Simulation summary

r2SCAN meta-GGA predicts that Ga1 Hf1 Rh2 (I4/mmm) has a resistivity from phonons at 300 K (in the basal plane) of 63.29 μΩ cm, a resistivity from phonons at 300 K (along c) of 6.162 μΩ cm, an electron-phonon coupling constant λ of 0.273 and an electrons' mean free path at 300 K of 13.34 nm. r2SCAN meta-GGA gives Mo1 Ni2 Pt1 (I-4m2) a resistivity from phonons at 300 K (in the basal plane) of 18.07 μΩ cm, a resistivity from phonons at 300 K (along c) of 55.60 μΩ cm, an electron-phonon coupling constant λ of 0.357 and an electrons' mean free path at 300 K of 4.598 nm. r2SCAN meta-GGA predicts that ordered Al$_{0.5}$Ga$_{0.5}$ (R-3m) has a resistivity from phonons at 300 K (in the basal plane) of 5.479 μΩ cm, a resistivity from phonons at 300 K (along c) of 4.759 μΩ cm, an electron-phonon coupling constant λ of 0.820 and an electrons' mean free path at 300 K of 10.27 nm. r2SCAN meta-GGA gives Al3 Sc4 (P6/mmm) a resistivity from phonons at 300 K (in the basal plane) of 42.90 μΩ cm, a resistivity from phonons at 300 K (along c) of 57.67 μΩ cm, an electron-phonon coupling constant λ of 0.792 and an electrons' mean free path at 300 K of 2.575 nm. r2SCAN meta-GGA gives Nb3 W4 (R3m) a resistivity from phonons at 300 K (in the basal plane) of 5.628 μΩ cm, a resistivity from phonons at 300 K (along c) of 5.821 μΩ cm, an electron-phonon coupling constant λ of 0.230 and an electrons' mean free path at 300 K of 16.91 nm. r2SCAN meta-GGA predicts that HfZr3Zn2 (P4mm) (on the lattice of HfZr3Au2) has a resistivity from phonons at 300 K (in the basal plane) of 45.03 μΩ cm, a resistivity from phonons at 300 K (along c) of 78.23 μΩ cm, an electron-phonon coupling constant λ of 0.590 and an electrons' mean free path at 300 K of 2.935 nm. r2SCAN meta-GGA predicts that Ga1 Mo2 (I4/mmm) has a resistivity from phonons at 300 K (in the basal plane) of 66.06 μΩ cm, a resistivity from phonons at 300 K (along c) of 47.82 μΩ cm, an electron-phonon coupling constant λ of 1.579 and an electrons' mean free path at 300 K of 2.215 nm. r2SCAN meta-GGA predicts that Ir3 V1 (P6$_{3}$/mmc) has a resistivity from phonons at 300 K (in the basal plane) of 14.10 μΩ cm, a resistivity from phonons at 300 K (along c) of 9.342 μΩ cm, an electron-phonon coupling constant λ of 0.253 and an electrons' mean free path at 300 K of 12.95 nm. r2SCAN meta-GGA gives C2 Sb1 Si1 Ti4 (P-6m2) a resistivity from phonons at 300 K (in the basal plane) of 17.62 μΩ cm, a resistivity from phonons at 300 K (along c) of 35.39 μΩ cm, an electron-phonon coupling constant λ of 0.428 and an electrons' mean free path at 300 K of 5.582 nm. r2SCAN meta-GGA gives Al2 Ni1 Ti1 (P3m1) a resistivity from phonons at 300 K (in the basal plane) of 147.8 μΩ cm, a resistivity from phonons at 300 K (along c) of 109.1 μΩ cm, an electron-phonon coupling constant λ of 0.903 and an electrons' mean free path at 300 K of 1.892 nm. r2SCAN meta-GGA gives Mo2 Pt1 Ti2 (I4/mmm) a resistivity from phonons at 300 K (in the basal plane) of 17.91 μΩ cm, a resistivity from phonons at 300 K (along c) of 31.77 μΩ cm, an electron-phonon coupling constant λ of 0.414 and an electrons' mean free path at 300 K of 7.924 nm. r2SCAN meta-GGA predicts that Cu1 In4 Pd1 (P4/mmm) has a resistivity from phonons at 300 K (in the basal plane) of 6.174 μΩ cm, a resistivity from phonons at 300 K (along c) of 7.206 μΩ cm, an electron-phonon coupling constant λ of 0.332 and an electrons' mean free path at 300 K of 16.68 nm.